DFT results

[ωB97X-D3(BJ)] gaseous NO3⁻, singlet, anion of: the neutral radical of the nitrato ligand: Hirshfeld charge q(O) per atom = -0.39 e, net Hirshfeld charge on the N atom = 0.16 e